DFT-PBEsol run on beta-Ge3N4 [P63/m], neutral Ge-on-N antisite (site 2 of 2), 28-atom cell finished: mean outward relaxation of the nearest neighbours around the defect = 0.402 angstrom, maximum host-atom displacement = 0.402 angstrom
DFT-PBEsol run on Ga2PAs [#156], neutral arsenic-site vacancy, 36-atom supercell finished: mean outward relaxation of the nearest neighbours around the defect = -0.229 angstrom, maximum host-atom displacement = 0.436 angstrom